Calculations on a single interstitial Zr atom in a-Ni₅₅W₄₅ (optimized from starting points in the largest free-volume pockets, avg. over sites) with PBEsol on r2SCAN geometries (remark: not checked against measurements; a learned potential made the glass) yield an E_sol vs. bulk Zr of -0.21 eV. With RPBE, we obtain for a single Cu adatom at a close-packed step on vicinal V(110) (remark: the same calculation in r2SCAN+rVV10 missed its lab check on barriers) a ledge diffusion barrier, hopping at the foot of the step of 0.222 eV, an Ehrlich–Schwöbel barrier via hopping (saddle-point energy at the step minus that on the terrace) of 0.602 eV and a saddle-point energy for step descent by exchange relative to the terrace-diffusion saddle point of 0.411 eV. With DFT-HSE06, we obtain for the Zn–H complex (Zn_Al–Hᵢ) in alpha-Al₂O₃ (R3̄c, no. 167) (net spin moment: 0 μB for charge 0, 1 μB for charge -1, metastable defect configuration for charge 0) (remark: one charge is never the lowest (negative U)) a mass-weighted displacement ΔQ between charge states 0 and -1 of 2.68 amu^½ Å and a max. atomic displacement, 0/-1 of 1.01 angstrom. Calculations on S substituting for Ir at the Σ3 (112)[1-10] symmetric tilt grain boundary in CsCl-type IrAl (substituting for Ir 0.8 Å from the boundary plane, one solute atom per 0.88 nm²) with DFT-r2SCAN (remark: not checked against measurements) yield an E_seg vs. substitutional solute in bulk IrAl (E_seg < 0: segregation favored) of -1.17 eV. Calculations on one rhenium atom on an unsupported 1H-WS₂ monolayer with two neighbouring columns of sulfur removed with rev-vdW-DF2 on r2SCAN+rVV10 geometries (remark: the same calculation in r2SCAN+rVV10 missed its lab check; at its deepest site the atom has taken the place of one W, which it pushed off) yield an adsorption energy at the most stable site, relative to the isolated atom (positive = bound) of 5.36 eV and an energy change from an adatom on the pristine sheet to the most stable site of -4.01 eV. With DFT-r2SCAN, we obtain for C on O's site next to Mg on Hf's site in HfO2 (Pca21) (charge +1, at a 3-fold site of O, C1 symmetry, atom: the defect's C, with 2 O, 1 Mg and 1 Hf as neighbours) an on-site force constant along the stiffest axis (all other atoms fixed) of 38.2 eV/Å², a self-force constant along the middle principal axis with the rest of the lattice frozen of 23.0 eV/Å² and a lowest eigenvalue of the single-atom Hessian (all other atoms frozen) of 9.79 eV/Å². With a mean-field microkinetic model on rev-vdW-DF2 (worse than guessing on published processes), we obtain for thermal ALD of CoSi2 on Co/Si-terminated CoSi2(110) from Co(iPr-amd)2, then Si2Cl6, then H2 (doses: 10 Pa for 2 s then 100 Pa for 10 s then 100 Pa for 10 s, with 5 s purges, iPr-amd: N,N'-diisopropylacetamidinate) (remark: this model missed its lab check; the precursor already loosens a ligand as it lands; the model has no sink for the precursor's carbon, so any that stays limits growth; no growth of CoSi2, with solid Si3N4 favoured; that may be false, as this functional puts deposition too far uphill; not yet steady) a net GPC (Co, 300 °C) of 0.00 atoms/nm² and a net GPC (Si, 300 °C) of 0.0067 atoms/nm². Calculations on AlAs (F4̄3m, no. 216) (shear plane (001), shear direction [110], remaining stresses zero) with RPBE yield a true shear stress at a shear strain of 21% of 9.16 GPa, a true shear stress at a shear strain of 24.5% of 10.1 GPa, a true shear stress at a shear strain of 28% of 10.7 GPa, a true shear stress at a shear strain of 31.5% of 10.9 GPa, a true shear stress at a shear strain of 35% of 10.7 GPa and a true shear stress at a shear strain of 38.5% of 2.98 GPa. With r2SCAN on HSE06 geometries, we obtain for the S–S complex (S_C–S_C) in 4H-SiC (4H polytype, charge +1, spin 1/2, on the hexagonal site of C and the quasi-cubic site of C, about Cs symmetry, nucleus: S with 4 Si at 2.12 to 2.29 Å, part of the defect, 2.29 Å from the atom with the most spin) a ³³S nuclear quadrupole coupling constant of 4.22 MHz and an atomic spin population (Voronoi partitioning) of 0.018 electrons. Calculations on wurtzite Al₀.₈₆B₀.₁₄N(0001) sandwiched between short-circuited Ti(0001) electrodes (t = 8 cation layers, cation-ordered alloy (minority species in zigzag chains), Ti (hcp) strained to lattice-match the film, monodomain state) with TASK on r2SCAN+rVV10 geometries (remark: the same calculation in HSE06 missed its lab check; an electrode reconstructed; an interface reacted) yield an electron barrier height for polarization directed away from the interface of 2.23 eV, an electron barrier Φ_e at the interface with positive bound polarization charge of 2.18 eV, a Schottky barrier for holes Φ_Bp (P away from the contact) of 3.52 eV and a Φ_p (P pointing toward the interface) of 3.56 eV. Calculations on the reaction O-ZnCl* + H2O → O-Zn(OH)* + HCl (co-reactant's ligand exchange; following O-H* + ZnCl2 → O-ZnCl* + HCl; the grafted Zn is bonded to one O and one OH of the surface) on hydroxylated cubic bixbyite In₂O₃(111) with 3.4 bridging OH groups per nm² (surface cell area 1.78 nm²) with rev-vdW-DF2//r2SCAN+rVV10 (remark: not checked against measurements) yield a pre-reaction adsorption energy, negative when bound of -1.19 eV, a reaction energy from separated reactants to separated products of 1.10 eV and an energy of reaction from isolated reactants to isolated products, at the best site identified of 0.96 eV. With r2SCAN-D4/SMD//B3LYP-D4, we obtain for the F⁻/NH₄⁺-driven aqueous cleavage of the Si-O bond in the SiO_xN_y model cluster Si(NH₂)(OH)₂-OSiH₃ (associative reaction path, 1 M etchant as a preformed complex, 3 added explicit waters) (remark: this method missed its lab check) an effective activation Gibbs energy at 25 °C (maximum rise above the lowest preceding minimum, reactants included) of 58.4 kJ mol⁻¹ and a per-bond log10 TST rate (rate in s⁻¹) for 1 M preassociated etchant at T = 25 °C of 2.6. With HSE06 on r2SCAN geometries, we obtain for a Ga atom (bonded to 5 O; 3.79 Å from the defect) at interstitial H (charge -1; as a hydroxyl; nearest metals Ga at 2.6 Å, Ga at 2.6 Å, Ga at 2.8 Å, Ga at 2.8 Å and In at 3.0 Å) in amorphous ternary oxide containing indium and gallium in a mole ratio of 1 to 5 (remark: such values missed their lab check; a learned potential made the glass; the structure isn't a minimum in HSE06; metals trap two of the electrons, and in HSE06 such forms are almost never as stable as charge +1; includes a lasting rearrangement of the glass) a quadrupole interaction constant C_Q of the ⁷¹Ga nucleus of 27.2 MHz. Calculations on an O-vacancy defect near the Al₂O₃–4H-SiC(0001) interface (0.8 Å deep in amorphous Al₂O₃ measured from interface 1, Al₂O₃ on the (0001) Si face of 4H-SiC) with DFT-r2SCAN (remark: one site in one model; a metastable level in HSE06; a lower structure may be missing; the same calculation in HSE06 missed its lab check) yield a (+2/+1) charge transition level above the VBM of 4H-SiC of 0.66 eV. Calculations on CH₃CH₂I(a) → C₂H₅(a) + I(a) on the Mo(110) surface with a preadsorbed iodine density of 5.3 atoms/nm² (1.12 nm² surface supercell) with rev-vdW-DF2 (remark: this method missed its lab check on clean surfaces' barriers; the layer rearranges into a higher form than its reference, and a lower one may exist) yield an E_a of the reverse step, with the products adsorbed apart as the reference of 1.61 eV. Calculations on the gas-phase dissociative ionization e⁻ + La(SiMe3)Cl2 → La(SiMe3)Cl + Cl⁺ + 2 e⁻ with ωB97M-V//ωB97X-D3(BJ) (remark: not checked against measurements) yield a minimum energy thermochemically required for the reaction at 0 K of 18.63 eV. Calculations on a Ga atom (bonded to 4 O; 3.58 Å from the defect) at interstitial H (charge -1; as H on metal; nearest metals Zn at 1.7 Å, Ga at 1.7 Å, Zn at 2.6 Å, Ga at 3.2 Å and In at 3.3 Å) in amorphous In-Ga-Zn-O (In:Ga:Zn = 1:1:2) with HSE06 on r2SCAN geometries (remark: such values missed their lab check; a learned potential made the glass; usually not the lowest form at this charge; includes a lasting rearrangement of the glass; the sign means little, as η is near 1) yield a quadrupole interaction constant C_Q of the ⁷¹Ga nucleus of -16.5 MHz. Calculations on the F-43m AlAs host with silicon incorporated at 1.56% of the arsenic lattice positions (3.4×10²⁰ cm⁻³) (periodic charge-neutral doping, pristine r2SCAN lattice constants, SOC not included) with LAK on r2SCAN geometries (remark: not checked against measurements; its carriers are neither clearly free nor bound; the valence band edge is ill-defined) yield a change in energy with doping of the lowest level arising from valence band edge splitting of -0.203 eV, a share of the valence-band-edge spectral weight in the lowest split level of 25 %, a ΔE on doping of the 2nd-lowest split VBM level of 0.127 eV and a second-lowest-sublevel spectral weight of the split valence band edge E_v of 74 %. With PBEsol on HSE06 geometries, we obtain for the Ga–La complex (Ga_Zr–La_Zr) in monoclinic ZrO₂ (charge -1, spin 1/2, about C1 symmetry, nucleus: O with 1 Ga at 1.93 Å, 1 O at 2.12 Å, 1 Zr at 2.13 Å and 1 La at 2.48 Å, 2.12 Å from the atom with the most spin) (remark: this charge is never the stable one; the sign means little, as η is near 1) a quadrupolar coupling constant χ of oxygen-17 of 6.13 MHz. With DFT-r2SCAN, we obtain for a vanadium-for-In substitution in zinc-blende InAs (F4̄3m, no. 216) (charge state 0, 2 unpaired spins) a V displacement from the ideal lattice site of 0.00 angstrom. Calculations on the aqueous oxidation of the Si-C bond of Si(OSiH3)2(OH)-CH3 (a cluster model of a low-k organosilicate) by H2O2 with F⁻ (3 further explicit waters, etchant at 1 mol/L, its parts already together, multistep oxidation) with ωB97M-V/SMD//B3LYP-D4 (remark: this method missed its lab check; probably too high, as this functional overestimates saddles with a long O-O bond) yield an effective activation Gibbs energy at 25 °C (maximum rise above the lowest preceding minimum, reactants included) of 162.5 kJ mol⁻¹ and a per-bond log10 TST rate (rate in s⁻¹) for 1 M preassociated etchant at T = 25 °C of -15.7. With DFT (LDA), we obtain for wurtzite GaN with 16.7% Li and 16.7% Ta on the cation sublattice (fully relaxed Ga₃₂Li₈Ta₈N₄₈ supercell, one special quasi-random structure) (remark: not checked against measurements; the gap is narrow, which makes responses unsure) an ε_⊥(0) relative to c at fixed strain of 13.09 and an ε_zz (static, z ∥ c) at constant strain of 17.93. Calculations on the reaction CH3OH* → CH2OH* + H* on Ru(10-15) precovered with 1.8 acac per nm² (1.69 nm² cell, acac: acetylacetonate) with r2SCAN+rVV10//rev-vdW-DF2 (remark: the same calculation in rev-vdW-DF2 missed its lab check on clean surfaces' barriers; any barrier to entering the layer is left out) yield an apparent activation barrier, referenced to the gas-phase reactant of -0.81 eV. Calculations on one N2 molecule in amorphous LaAlO3 (at one cell's lowest site, centred 2.39 Å from the nearest atom of the undisturbed glass, closest contact N to Al 2.25 Å, at rest) with r2SCAN+rVV10 (remark: a learned potential made the glass; bonds of the glass change) yield a molecular Bader charge of -0.13 e, a bond distance within the molecule of 1.113 angstrom, a largest shift in position of a host atom of 2.03 angstrom, a glass-network distortion energy ΔE_dist of 0.47 eV and a residual strain energy after gas removal of 0.18 eV.